Q: What does r2SCAN+rVV10 give for a substrate-free Hf0.5Zr0.5O2 film with a thickness of 6 cation layers, cut parallel to the (100) plane of the polar Pca21 crystal (polar direction c, Hf/Zr/Hf/Zr plane sequence, each surface loses 1 O per 26 Å² cell and gains 2 Cl per O lost) (remark: not checked against measurements)?
A: The average M–O_4c bond length on the negative polar face is 2.20 angstrom and the mean atoms-in-molecules (AIM) charge per O atom bonded to 4 cations at the negative (P−) polar face is -1.35 e.

Task: estimate the r2SCAN+rVV10 result for an unsupported (001) nanosheet comprising 6 cationic layers of antipolar Pbca-ZrO2 (O exchanged for NH on both surfaces at 2 per 53 Å² each, indexed to lattice parameters 10.1, 5.3 and 5.1 Å) (remark: not checked against measurements).
Answer: mean cation–O bond length for 4-coordinate O at the surface 2.23 angstrom and average q_Bader of surface O bound to 4 cations -1.36 e